Computed values

1. zircon (ZrSiO4), lanthanum–lanthanum defect pair (La_Zr–La_Zr), charge state -1, total spin 1/2, point group approx. Cs: DD-PBE0 on HSE06 geometries net spin magnetization summed over all La sites 0.02 electrons, net spin magnetization summed over all O sites 1.01 electrons, net spin magnetization summed over all Si sites -0.02 electrons, net spin magnetization summed over all Zr sites -0.01 electrons